{"compound": "Ag₂SiTe₃", "space_group": "No. 9", "method": "r2SCAN", "computed band gap [eV]": 0.62}
{"compound": "SnMgK₂Te₄", "space_group": "No. 121", "method": "SOGGA", "formation energy [eV per atom]": -0.69}
{"compound": "BaGeP₂", "space_group": "No. 122", "method": "MACE-MPA-0 (machine-learned potential)", "GH [GPa]": 19.66, "polycrystalline Young's modulus (Hill) [GPa]": 52.29, "elastic stiffness constant C11 [GPa]": 106.2, "elastic stiffness constant C12 [GPa]": 60.89, "elastic stiffness constant C13 [GPa]": 31.66, "elastic stiffness constant C33 [GPa]": 50.66}
{"compound": "CdZnS2", "space_group": "Pmm2", "system": "neutral O interstitial, 24-atom cell, from the pure elements", "method": "MACE-MPA-0 (machine-learned potential)", "E_form [eV]": -0.18}
{"compound": "Rh₂NdB₂C(100) surface", "space_group": "No. 139", "system": "5.7-Å-thick slab", "method": "vdW-DF2", "total magnetic moment per atom [μB/atom]": 0.53}
{"compound": "MAX-phase GaV₂C", "system": "Ta-for-vanadium substitution (Ta_V), with 25% tantalum", "method": "r2SCAN", "density of states within about 0.4 eV of the Fermi energy [states/eV per atom]": 0.528}
{"compound": "AlCa₂F₈(100) surface", "space_group": "No. 12", "system": "13.1-Å-thick slab", "method": "PET-MAD-S 1.6 (machine-learned potential)", "surface energy γ [J/m2]": 0.74}
{"compound": "NiCo₂Ru₃(112̄0) surface", "space_group": "No. 156", "system": "7.9-Å-thick slab", "method": "r2SCAN", "density of states within about 0.2 eV of the Fermi energy [states/eV per atom]": 1.009, "DOS spin polarization near EF [%]": -23.36, "maximum spin magnetic moment on a single atom [μB]": 2.141}